When AlMnFe2 [I4/mmm] is calculated with DFT-r2SCAN, the E_f is -0.10 eV atom⁻¹.
When the (100) FeCuHoSrO5 surface [P4mm] is calculated with r²SCAN+U, the specific surface energy is 1.34 J m-2.